Q: What does HSE06 ΔSCF on r²SCAN+rVV10 geometries give for a C atom (bonded to 3 H and In; one of 3 alike) of intact adsorbed InMe3 on β-Si3N4(0001) with 6.0 OH and 6.0 NH per nm² (coverage 0.67 per nm²) (remark: not checked against measurements; the surface is metastable, as it has a lower form)?
A: The C 1s CLS (ref.: C bonded to 3 H and In in InMe3 gas) is -0.60 eV.

Q: What does HSE06 ΔSCF on r²SCAN+rVV10 geometries give for a C atom (in C6H18N3Zr; bonded to 3 H and N; C-N 1.47 Å; one of 5 alike) of reacted ZrCp(NMe2)3 (split into C6H18N3Zr (on Al and O) and C5H5 (on Al)) on pristine (0001) facet of α-phase Al2O3 (coverage 0.73 per nm²) (remark: not checked against measurements; other products may be lower)?
A: The ΔE_B(C 1s) vs. gas-phase CpZr[N(CH3)2]3 (C bonded to 3 H and N) is 0.11 eV.

Q: What does r²SCAN ΔSCF on r²SCAN+rVV10 geometries give for a C atom (bonded to H and 2 C; one of 3 alike) of intact adsorbed pyridine on Ir(111), with a quarter layer of O in fcc hollows (2×2) (coverage 0.98 per nm²) (remark: not checked against measurements; at best metastable, as a reacted form is lower)?
A: The core-level C 1s binding-energy shift (relative to C bonded to H and 2 C in gaseous pyridine, a mean over 3 such atoms, after adding the adsorbate-free surface's work function) is -0.44 eV, the initial-state part of the C 1s shift (relative to C bonded to H and 2 C in gaseous pyridine, a mean over 3 such atoms, after adding the adsorbate-free surface's work function) is 1.64 eV and the final-state (screening) part of the C 1s shift (relative to C bonded to H and 2 C in gaseous pyridine, a mean over 3 such atoms, after adding the adsorbate-free surface's work function) is -2.08 eV.

Task: estimate the r²SCAN ΔSCF on r²SCAN+rVV10 geometries result for a C atom (in C8H21N2Sn; bonded to 3 C and Sn) of the adsorbed product of the step O-H* + Sn(tBu)(NMe2)3 → O-Sn(tBu)(NMe2)2* + HNMe2 on low-cristobalite SiO2 (101) facet terminated by single silanols at 4.9/nm² (coverage 0.61 per nm²) (remark: not checked against measurements; the product may have lower forms).
Answer: core-level C 1s binding-energy shift (relative to C bonded to 3 C and Sn in gaseous Sn(tBu)(NMe2)3) 0.73 eV, initial-state part of the C 1s shift (relative to C bonded to 3 C and Sn in gaseous Sn(tBu)(NMe2)3) 1.34 eV and final-state (screening) part of the C 1s shift (relative to C bonded to 3 C and Sn in gaseous Sn(tBu)(NMe2)3) -0.61 eV

Q: What does HSE06 ΔSCF on r²SCAN+rVV10 geometries give for a C atom (bonded to 3 H and C; one of 2 alike) of intact adsorbed iPrOH on fluorinated monoclinic HfO2(001) surface with 7.6 bridging F atoms per nm² (coverage 0.95 per nm²) (remark: not checked against measurements; one of several forms of this termination; the surface is metastable, as it has a lower form)?
A: The C 1s CLS referenced to C bonded to 3 H and C in the free iPrOH molecule, mean of 2 such atoms is -0.07 eV.

Task: estimate the RPBE ΔSCF on r²SCAN+rVV10 geometries result for a C atom (in C6H14N; bonded to 3 H and C; one of 4 alike) of the adsorbed product of the step SiH3(NiPr2) → SiH3* + NiPr2* on bare Al(111) (coverage 0.91 per nm²) (remark: not checked against measurements; the product may have lower forms).
Answer: C 1s CLS (reference: C bonded to 3 H and C in SiH3(NiPr2) gas, adsorbate-free surface WF added) -1.65 eV

Q: What does HSE06 ΔSCF on r²SCAN+rVV10 geometries give for a C atom (in C6H18N3Sn; bonded to 3 H and N; one of 6 alike) of the adsorbed product of the step Ge-H* + Sn(NMe2)4 → Ge-Sn(NMe2)3* + HNMe2 on H-covered Ge(100)-p(2×1) with all dimers doubly occupied (one H per dimer Ge) (coverage 0.78 per nm²) (remark: not checked against measurements; the product may have lower forms)?
A: The C 1s XPS peak shift in binding energy, referenced to the C site bonded to 3 H and N in the gas-phase TDMASn precursor is -1.20 eV.

Task: estimate the r²SCAN ΔSCF on r²SCAN+rVV10 geometries result for a C atom (in C2H5N; bonded to 2 H and N, and to 2 Ta of the surface) of reacted SiMe2(NMe2)2 (split into C4H12NSi (on Ta), C2H5N (on Ta) and H (on Ta)) on bare Ta(110) (coverage 0.81 per nm²) (remark: not checked against measurements; other products may be lower).
Answer: vacuum-referenced C 1s binding-energy shift (work function of the adsorbate-free surface added) vs. gas-phase SiMe2(NMe2)2 (C bonded to 3 H and N) -1.34 eV, initial-state part of the C 1s shift (relative to C bonded to 3 H and N in gaseous SiMe2(NMe2)2, after adding the adsorbate-free surface's work function) 2.00 eV and final-state (screening) part of the C 1s shift (relative to C bonded to 3 H and N in gaseous SiMe2(NMe2)2, after adding the adsorbate-free surface's work function) -3.34 eV

Q: What does r²SCAN ΔSCF give for Sc on the Si site paired with vanadium on the Si site in 4H-SiC (4H polytype, charge 0, on the Si site with 4 C at 1.88 to 1.89 Å and the Si site with 4 C at 1.89 to 1.90 Å, atom: C with 1 V at 1.83 Å, 2 Si at 1.87 Å and 1 Sc at 2.15 Å, 1.8 Å from the defect) (remark: such values missed their lab check)?
A: The C 1s core-level shift relative to the same site in the perfect crystal is -0.45 eV, the C 1s core-level binding energy shift relative to the average over C sites in the perfect crystal is -0.47 eV, the C 1s BE shift due to initial-state effects, relative to the same lattice site in the pristine bulk is -0.04 eV and the final-state term of the C 1s CLS (referenced to the equivalent site in the defect-free bulk) is -0.41 eV.

Task: estimate the r²SCAN ΔSCF on r²SCAN+rVV10 geometries result for a C atom (bonded to 3 H and Al; one of 2 alike) of intact adsorbed AlMe2Cl on amorphous Si2N2O slab with 1.7 NH2/nm², 3.4 OH/nm² and 3.4 NH/nm² on its surface (coverage 0.85 per nm²) (remark: not checked against measurements; one small patch, and a learned potential made the glass; the surface is metastable, as it has a lower form).
Answer: chemical shift of the carbon 1s binding energy relative to carbon bound to 3 H and Al in vapour-phase dimethylaluminium chloride -1.96 eV, initial-state component of the C 1s core-level binding energy shift, referenced to C bonded to 3 H and Al in isolated gas-phase AlMe2Cl -0.99 eV and C 1s CLS final-state contribution (ref. C bonded to 3 H and Al, gaseous AlMe2Cl) -0.97 eV

Q: What does r²SCAN ΔSCF on r²SCAN+rVV10 geometries give for a C atom (in C4H11O3P; bonded to 3 H and C) of reacted BuPO3H2 (bonded to the surface, from which Cl came loose) on Cl-covered Si(100)-p(2×1) with all dimers doubly occupied (one Cl per dimer Si) (coverage 0.42 per nm²) (remark: not checked against measurements; other products may be lower)?
A: The core-level C 1s binding-energy shift (relative to C bonded to 3 H and C in gaseous BuPO3H2) is -0.40 eV, the initial-state part of the C 1s shift (relative to C bonded to 3 H and C in gaseous BuPO3H2) is 0.62 eV and the final-state (screening) part of the C 1s shift (relative to C bonded to 3 H and C in gaseous BuPO3H2) is -1.02 eV.

Q: What does r²SCAN ΔSCF on r²SCAN+rVV10 geometries give for a C atom (in C3H8AlO2; bonded to H, O and 2 C) of the adsorbed product of the step O-AlMe(OiPr)* + H2O → O-Al(OH)(OiPr)* + CH4 (earlier: AlMe2(OiPr) monomer binds at O-H and loses Me as CH4) on amorphous Ta2O5 bearing 4.7 OH groups per square nanometer (coverage 0.79 per nm²) (remark: not checked against measurements; one small patch, and a learned potential made the glass; the surface is metastable, as it has a lower form; the product may have lower forms)?
A: The shift in carbon 1s binding energy from that of carbon bonded to H, O and 2 C in an isolated AlMe2(OiPr) molecule is -1.13 eV, the initial-state part of the C 1s shift (relative to C bonded to H, O and 2 C in gaseous AlMe2(OiPr)) is -0.32 eV and the ΔBE_fs(C 1s) relative to C bonded to H, O and 2 C in gas-phase AlMe2(OiPr) is -0.81 eV.

Q: What does RPBE ΔSCF on r²SCAN+rVV10 geometries give for a C atom (in C4H10N; bonded to 2 H, N and C; one of 2 alike) of the adsorbed product of the step Ta(NtBu)(NEt2)3 → Ta(NtBu)(NEt2)2* + NEt2* on clean TiN(100) (coverage 0.86 per nm²) (remark: not checked against measurements; the product may have lower forms; the hole is probably overscreened in this small cell)?
A: The core-level C 1s binding-energy shift (relative to C bonded to 2 H, N and C in gaseous Ta(NtBu)(NEt2)3, a mean over 6 such atoms, after adding the adsorbate-free surface's work function) is -1.82 eV.

Q: What does HSE06 ΔSCF on r²SCAN+rVV10 geometries give for a C atom (bonded to O and Mo, and to O of the surface) of intact adsorbed Mo(CO)6 on bare hexagonal La2O3(0001) surface (coverage 0.83 per nm²) (remark: not checked against measurements; a bond of the surface opens; a little less sure, as it converged slowly)?
A: The C 1s CLS relative to the C bonded to O and Mo in gas-phase molybdenum hexacarbonyl is -2.19 eV.

Task: estimate the r²SCAN ΔSCF on r²SCAN+rVV10 geometries result for a C atom (in CHO2; bonded to H and 2 O) of the adsorbed product of the step OH* + HCOOH → O2CH* + H2O on hydroxylated rutile SnO2(110) (OH_t 4.7 nm⁻², OH_br 4.7 nm⁻²) (coverage 0.78 per nm²) (remark: not checked against measurements; the product may have lower forms; less sure, as electrons probably drifted into a level that the hole pulls down).
Answer: ΔBE(C 1s) vs. C bonded to H and 2 O in HCOOH(g) -1.73 eV and final-state effect on the C 1s BE shift, referenced to C bonded to H and 2 O in the gas-phase HCOOH molecule -1.86 eV

Q: What does all-electron r²SCAN ΔSCF on r²SCAN+rVV10 geometries give for a C atom (bonded to H and 2 C; the lower in binding energy of 2 such; one of 2 alike) of gaseous pyridine (isolated molecule)?
A: The XPS chemical shift of C 1s vs. C bonded to 4 H in CH4(g) is -0.15 eV.

Q: What does r²SCAN ΔSCF on r²SCAN+rVV10 geometries give for a C atom (bonded to H and 2 C, and to Mo of the surface; one of 2 alike) of intact adsorbed MgCp2 on bare Mo(110) (coverage 0.89 per nm²) (remark: not checked against measurements; partly dissociated, with a bond stretched by over 18%)?
A: The core-level C 1s binding-energy shift (relative to C bonded to H, 2 C and Mg in gaseous MgCp2, after adding the adsorbate-free surface's work function) is -1.27 eV, the initial-state part of the C 1s shift (relative to C bonded to H, 2 C and Mg in gaseous MgCp2, after adding the adsorbate-free surface's work function) is 1.59 eV and the final-state (screening) part of the C 1s shift (relative to C bonded to H, 2 C and Mg in gaseous MgCp2, after adding the adsorbate-free surface's work function) is -2.86 eV.

Q: What does r²SCAN ΔSCF on HSE06 geometries give for a C atom (bonded to 1 H at 1.09 Å and 3 Si at 1.88 Å; bonded to the added H; 4.0 Å into the 4H-SiC from the interface) at interstitial H (charge +1; 2.9 Å into the 4H-SiC from the interface) in a stack of SiO2 on (1-100) 4H-SiC (remark: atoms' shifts narrowly missed their lab check; one small model of the interface)?
A: The ΔE_B(C 1s) relative to the mean E_B inside the 4H-SiC without the defect is 0.97 eV.

Q: What does r²SCAN ΔSCF on r²SCAN+rVV10 geometries give for a C atom (in CH3; bonded to 3 H, and to Pt of the surface) of the adsorbed product of the step InMe3 → InMe2* + Me* on bare Pt(111) surface (coverage 0.94 per nm²) (remark: not checked against measurements; the program warned about the relaxation's electronic state; the product may have lower forms)?
A: The E_B(C 1s) + Φ(adsorbate-free surface) − E_B(C 1s, C bonded to 3 H and In in gas-phase InMe3) is -0.55 eV, the initial-state part of the C 1s shift (relative to C bonded to 3 H and In in gaseous InMe3, after adding the adsorbate-free surface's work function) is 2.02 eV and the final-state (screening) part of the C 1s shift (relative to C bonded to 3 H and In in gaseous InMe3, after adding the adsorbate-free surface's work function) is -2.57 eV.

Task: estimate the r²SCAN ΔSCF on r²SCAN+rVV10 geometries result for a C atom (bonded to 3 H and N; one of 8 alike) of intact adsorbed Hf(NMe2)4 on bare Ru(0001) surface (coverage 0.99 per nm²) (remark: not checked against measurements).
Answer: core-level C 1s binding-energy shift (relative to C bonded to 3 H and N in gaseous Hf(NMe2)4, a mean over 8 such atoms, after adding the adsorbate-free surface's work function) -0.36 eV, initial-state part of the C 1s shift (relative to C bonded to 3 H and N in gaseous Hf(NMe2)4, a mean over 8 such atoms, after adding the adsorbate-free surface's work function) 2.07 eV and final-state (screening) part of the C 1s shift (relative to C bonded to 3 H and N in gaseous Hf(NMe2)4, a mean over 8 such atoms, after adding the adsorbate-free surface's work function) -2.43 eV

Q: What does CCSD(T) with a fixed core hole on r²SCAN+rVV10 geometries give for a C atom (bonded to 2 H and 2 C; C-C 1.51 to 1.52 Å) of gaseous butanol (BuOH) (isolated molecule)?
A: The XPS chemical shift of C 1s vs. C bonded to 4 H in CH4(g) is -0.37 eV.

Q: What does r²SCAN ΔSCF on r²SCAN+rVV10 geometries give for a C atom (bonded to 2 C and 2 Co) of intact adsorbed dicobalt hexacarbonyl tert-butylacetylene on clean c-TaN(100) with a distorted structure (coverage 0.65 per nm²) (remark: not checked against measurements; the thin slab distorts; the surface is metastable, as it has a lower form; a lower magnetic state wasn't used; partly dissociated, with a bond stretched by over 18%; the slab is probably too thin, so it may be 0.4 eV off)?
A: The core-level C 1s binding-energy shift (relative to C bonded to 2 C and 2 Co in gaseous CCTBA, after adding the adsorbate-free surface's work function) is -3.34 eV, the initial-state part of the C 1s shift (relative to C bonded to 2 C and 2 Co in gaseous CCTBA, after adding the adsorbate-free surface's work function) is -1.33 eV and the final-state (screening) part of the C 1s shift (relative to C bonded to 2 C and 2 Co in gaseous CCTBA, after adding the adsorbate-free surface's work function) is -2.01 eV.

Q: What does HSE06 ΔSCF on r²SCAN+rVV10 geometries give for a C atom (in C9H17N2O3Zr; bonded to H, 2 C and Zr; one of 5 alike) of the adsorbed product of the step O-Zr(C5H5)(NMe2)2* + O3 → O-Zr(C5H5)(NMe2)(NMeCH2-OOOH)* (earlier: ZrCp(NMe2)3 binds at O-H and loses NMe2 as HNMe2) on hydroxylated m-ZrO2(-111) slab with 4.5 bridge-bonded OH per nm² of surface (coverage 0.75 per nm²) (remark: not checked against measurements; the product may have lower forms)?
A: The C 1s binding energy shift with respect to C bonded to H, 2 C and Zr in the free CpZr(NMe2)3 molecule is -0.71 eV.

Q: What does PBEsol ΔSCF on r²SCAN+rVV10 geometries give for a C atom (bonded to O and Co, and to 3 Co of the surface; one of 2 alike) of intact adsorbed CoCp(CO)2 on bare Co(0001) surface (coverage 1.19 per nm²) (remark: not checked against measurements)?
A: The C 1s CLS (ref. C bonded to O and Co in gaseous Co(C5H5)(CO)2, work function of the adsorbate-free surface added) is -2.18 eV.

Q: What does r²SCAN ΔSCF on r²SCAN+rVV10 geometries give for a C atom (in C9H21O3Ti; bonded to H, O and 2 C; C-O 1.41 Å, C-C 1.52 Å; one of 2 alike) of the adsorbed product of the step O-H* + Ti(OiPr)4 → O-Ti(OiPr)3* + iPrOH on hydroxylated wurtzite ZnO(0001) (5.6 bridging OH/nm²) (coverage 0.92 per nm²) (remark: not checked against measurements; the slab has an unscreened polarization field; the product may have lower forms)?
A: The core-level C 1s binding-energy shift (relative to C bonded to H, O and 2 C in gaseous Ti(OiPr)4) is -2.71 eV, the initial-state part of the C 1s shift (relative to C bonded to H, O and 2 C in gaseous Ti(OiPr)4) is -1.82 eV and the final-state (screening) part of the C 1s shift (relative to C bonded to H, O and 2 C in gaseous Ti(OiPr)4) is -0.89 eV.

Task: estimate the PBEsol ΔSCF on r²SCAN+rVV10 geometries result for a C atom (bonded to 3 H and O) of intact adsorbed MeOH on bare In0.5Ga0.5As(110) (coverage 0.69 per nm²) (remark: not checked against measurements; the alloy is an ordered stand-in; less sure, as electrons probably drifted into a level that the hole pulls down).
Answer: C 1s BE shift referenced to C with 3 H and one O as bonded neighbours in methanol vapour -0.98 eV

Task: estimate the RPBE ΔSCF on r²SCAN+rVV10 geometries result for a C atom (in C6H7; bonded to H and 2 C, and to Ti of the surface; one of 4 alike) of reacted Pt(MeCp)Me3 (split into C3H9Pt (on Si and Ti) and C6H7 (on Ti)) on bare C54-TiSi2(001) (coverage 0.64 per nm²) (remark: not checked against measurements; the thin slab distorts; the surface is metastable, as it has a lower form; other products may be lower).
Answer: core-level C 1s binding-energy shift (relative to C bonded to H, 2 C and Pt in gaseous Pt(MeCp)Me3, a mean over 4 such atoms, after adding the adsorbate-free surface's work function) -2.00 eV

Task: estimate the PBEsol ΔSCF on r²SCAN+rVV10 geometries result for a C atom (bonded to 3 H and C; one of 2 alike) of intact adsorbed SiMe3(NEt2) on bare W(110) surface (coverage 0.88 per nm²) (remark: not checked against measurements; the hole is probably overscreened in this small cell; a charge-transfer final state, so the main line may lie higher).
Answer: core-level C 1s binding-energy shift (relative to C bonded to 3 H and C in gaseous SiMe3(NEt2), after adding the adsorbate-free surface's work function) 0.08 eV

Task: estimate the RPBE ΔSCF on r²SCAN+rVV10 geometries result for a C atom (bonded to H and 2 C, and to Si of the surface) of intact adsorbed Ru(EtCp)2 on clean (010) face of orthorhombic NiSi (Pnma, shortest axis b) (coverage 0.44 per nm²) (remark: not checked against measurements; the thin slab distorts; the surface is metastable, as it has a lower form; partly dissociated, with a bond stretched by over 18%).
Answer: E_B(C 1s) + Φ(adsorbate-free surface) − E_B(C 1s of C bonded to H, 2 C and Ru in gaseous Ru(EtCp)2, heavy neighbors at 1.43, 1.43 and 2.18 Å) -0.95 eV

Task: estimate the PBEsol ΔSCF on r²SCAN+rVV10 geometries result for a C atom (in C8H24N4Ta; bonded to 3 H and N; one of 8 alike) of the adsorbed product of the step O-H* + Ta(NMe2)5 → O-Ta(NMe2)4* + HNMe2 on hydroxylated bixbyite In2O3(111), with 3.4 bridging OH per nm² (coverage 0.56 per nm²) (remark: not checked against measurements; the product may have lower forms).
Answer: C 1s CLS relative to the C bound to 3 H and N in gas-phase PDMAT -0.51 eV